{"compound": "Fm3̄m LiI(100)/Fm3̄m PbS(100), coincidence cell 2", "method": "r2SCAN+rVV10", "W_sep [J/m²]": 0.294, "shortest nearest-neighbour distance across the interface [Å]": 2.52, "interface dipole potential [eV]": 0.138}
{"compound": "P4/n SrBr₂(001) covered by F4̄3m ZnSe(110)", "method": "r2SCAN+rVV10 with HSE06 band edges", "Ev(ZnSe) - Ev(SrBr₂) [eV]": 1.08, "Ec(ZnSe) - Ec(SrBr₂) [eV]": -2.08}